DFT results

## Sn2AsTe (R-3m)
r²SCAN+rVV10 results
avg. Bader charge (Sn): 0.69 e
avg. Bader charge (As): -0.79 e
avg. Bader charge (Te): -0.60 e

## Sc3ZnC (Pm-3m)
r2SCAN results
relative change in magnetic moment per unit volumetric strain, (dM/M)/(dV/V): -0.07
modulus of hydrostatic compression: 99.5 GPa

## MgTi2FeIr2Ga2 (P-4m2)
r2SCAN results
net magnetization: 0.00 Bohr magnetons per atom

## CoFeP2O7 (P1)
r²SCAN+U results
elastic tensor component C45: -8.0 GPa
elastic tensor component C46: -7.2 GPa
elastic tensor component C56: -10.3 GPa

## Sr4Co3C5 (P-1)
r2SCAN results
bulk modulus B: 69 GPa

## C20H14F2 (P21/c)
r²SCAN+rVV10 results
E_f: -0.14 eV atom⁻¹

## TaNbCo (Fmmm)
r2SCAN results
absorption cross section per unit volume of a small sphere in water from 400 to 700 nm: 11 μm²/μm³
absorption cross section per unit volume of a small sphere in water from 700 to 1350 nm: 3.3 μm²/μm³

## MgSc4S5 (I4/m)
r2SCAN results
luminous transmittance of a 10 nm thick film: 81 %
spectral width of the indefinite-permittivity range: 0.00 eV
⟨ε2^inter⟩ (800–2500 nm): 21